Simulation summary

At the r²SCAN on HSE06 geometries level, the point defect Na_{Al} in AlN (aluminum nitride) (charge -1, spin 1/2, about Cs symmetry, nucleus: N with 3 Al at 1.80 to 1.82 Å and 1 Na at 2.17 Å, 3.61 Å from the atom with the most spin, mean of 2 alike) (remark: in a test radical the isotropic part was over 25% off the all-electron value) shows an isotropic ¹⁴N hyperfine coupling a of 1.90 MHz and an axial ¹⁴N hyperfine coupling b (A∥ = a + 2b) of 2.10 MHz.

At the DD-PBE0 on HSE06 geometries level, the point defect Hg_{Ga} in GaN (gallium nitride) (charge +1, spin 1, about Cs symmetry, nucleus: N with 3 Ga at 1.91 to 1.95 Å and 1 Hg at 2.12 Å, 3.57 Å from the atom with the most spin, mean of 2 alike) shows an isotropic ¹⁴N hyperfine coupling a of 1.56 MHz, an axial ¹⁴N hyperfine coupling b (A∥ = a + 2b) of 3.30 MHz, a quadrupole coupling eQVzz/h of ¹⁴N of 1.43 MHz and a net spin on the atom (in its Voronoi cell) of 0.158 electrons.

According to DD-PBE0 on HSE06 geometries, the point defect Si_{B} in h-BN (at the measured lattice, charge 0, spin 1/2, about C3v symmetry, nucleus: N with 3 B at 1.45 Å, 3.08 Å from the atom with the most spin) has an isotropic ¹⁴N hyperfine coupling a of 15.7 MHz, an axial ¹⁴N hyperfine coupling b (A∥ = a + 2b) of 3.76 MHz, a quadrupole coupling eQVzz/h of ¹⁴N of -0.22 MHz and a net spin on the atom (in its Voronoi cell) of 0.085 electrons.